DFT results

formula, case, theory, remark, result
bare Mo(110), "reaction Hf(NMe2)4 → C8H23HfN4* + H* (by C-H scission; Hf(NMe2)4 = tetrakis(dimethylamido)hafnium) at a full inhibitor layer of 3-hexyne (bound by hexyne → C6H9* + ½ H2; 3.3 per nm²), less one molecule per cell,, 1.54 nm² cell", r²SCAN+rVV10, not checked against measurements, "apparent activation energy relative to the separated reactants -0.23 eV; transition-state energy relative to the adsorbed state 0.65 eV; inhibitor-induced shift in transition-state energy (inhibited minus uninhibited surface, each at its best site) 3.01 eV; reaction energy to the adsorbed products, relative to the separated reactants -1.19 eV"
clean anatase TiO2(001), "etch step HBr(g) → Br (on 1 Ti) + H (on 1 O) (HBr splitting its H-Br bond, starting over Ti and O), 1.28 nm² cell", RPBE//r²SCAN+rVV10, not checked against measurements, reaction energy ΔEr from the isolated reactants to the product -1.69 eV